Computed values

Task: estimate the WC result for SrScAg₂Ga₂ (P3̄m1, no. 164).
Answer: density of states within about 0.2 eV of the Fermi level 0.526 states/eV per atom

Task: estimate the HSE06 result for Ca₃Bi₃As₂PS₃ (Cm, no. 8).
Answer: calculated band gap 1.46 eV

Task: estimate the LDA result for C₂H₆Br₅SeTa (Cmc2₁, no. 36).
Answer: hole mass (harmonic mean over directions) 2.537 m_e

Q: What does rVV10 give for C18H4Br4N4S4 (P-1)?
A: The bulk modulus is 19 GPa.

Q: What does HSE06 give for CdZnPbSe₄ (I4̄, no. 82)?
A: The calculated smallest direct gap is 1.097 eV and the hole mass (harmonic mean over directions) is 0.276 m_e.

Task: estimate the PBEsol+D3(BJ) result for CH4N2O (P21212) (at 1 GPa) (remark: without LO-TO splitting).
Answer: highest zone-center phonon frequency 3443 cm-1

Q: What does r2SCAN give for LiAuSe (Cmcm, no. 63)?
A: The mean electron effective mass is 0.41 m_e.

Q: What does HSE06+BSE give for C4F6 (R-3m) (at 1.5 GPa)?
A: The binding energy of the lowest direct exciton is 4.557 eV, the energy of the lowest bright exciton is 6.257 eV and the refractive index at 589 nm with excitons is 1.517.

Task: estimate the MACE-MPA-0 (machine-learned potential) result for Ta6FeP2 (P-62m) (remark: without LO-TO splitting).
Answer: highest zone-center phonon frequency 253 cm-1

Task: estimate the EAM (force field) result for CoAl2 (Fm-3m).
Answer: lowest optical phonon at the zone centre (negative if imaginary) 237.8 cm⁻¹

Task: estimate the AM05 result for PdAgF₄ (C2/m, no. 12).
Answer: volume 14.6 Å³/atom

Q: What does r2SCAN give for Li₃VTe₄ (P4̄3m, no. 215)?
A: The hole mass (harmonic mean over directions) is 1.122 m_e.

Task: estimate the PBEsol+DMFT result for Fe8Co4SnGe3 (P-43m).
Answer: largest lasting moment of a d shell in the paramagnet 2.512 μB and largest instantaneous moment of a d shell 2.720 μB

Q: What does PBEsol give for In₄S₄SeTe (C2/m, no. 12)?
A: The reflectance at 589 nm is 45.31 %, the refractive index at 589 nm is 2.891, the extinction coefficient at 589 nm is 2.450, the refractive index at 193 nm is 1.252 and the extinction coefficient at 193 nm is 1.979.

Task: estimate the HSE06 result for NiAgAl₂ (Fm3̄m, no. 225).
Answer: density of states within about 0.2 eV of the Fermi level 0.173 states/eV per atom, mean Fermi velocity 14.38 10⁵ m/s, shear modulus (Hill average) 44.03 GPa, Young's modulus (Hill average) 119.2 GPa, elastic constant C11 162.6 GPa and elastic constant C12 122.8 GPa

Q: What does PBEsol give for Sc₂RePt₃Si₄ (P4̄m2, no. 115)?
A: The volume is 16.2 Å³/atom.

Q: What does r2SCAN give for MgMn4Se2Te3 (I-4m2) (spins alternating (110) planes)?
A: The calculated band gap is 2.06 eV.

Task: estimate the PBEsol result for Co₅Ru₄Ni (P3m1, no. 156) (remark: doubtful).
Answer: formation energy 0.13 eV/atom

In experiments on SnO2 (rutile, P42/mnm), the exciton binding energy is 0.033 eV (single crystal, 1.3 K, Rydberg of series n = 2 to 5, exciton absorption series) and the refractive index is 2.006.
Q: What does HSE06+BSE give for SnO₂ (tin dioxide) (P2₁, no. 4)?
A: The binding energy of the lowest direct exciton is 0.938 eV, the energy of the lowest bright exciton is 2.779 eV and the refractive index at 589 nm with excitons is 1.982.

Task: estimate the r2SCAN+D3(BJ)-ATM result for ZrTiNbSb (I4/mmm, no. 139).
Answer: calculated band gap 0.00 eV

Task: estimate the r2SCAN result for Cu3AsS4 (Pm).
Answer: density of states within about 0.2 eV of the Fermi level 0.412 states/eV per atom

Q: What does PBEsol give for IrCu (Pm3̄m, no. 221)?
A: The volume is 12.7 Å³/atom.

Task: estimate the r2SCAN+D3(BJ) result for V₂Pt₃S₄Se₆ (P3m1, no. 156) ((0001) in-plane biaxial strain of +0.75%).
Answer: density of states within about 0.4 eV of the Fermi level 0.424 states/eV per atom, spin polarisation near the Fermi level 69.08 %, largest spin moment on one atom 1.522 μB, energy relative to the unstrained cell 0.942 meV/atom and mean in-plane stress, positive in tension 0.923 GPa

Task: estimate the PET-OMat-S (machine-learned potential) result for YRu2Hg3 (P6/mmm).
Answer: lowest optical phonon at the zone centre (negative if imaginary) -45.44 cm⁻¹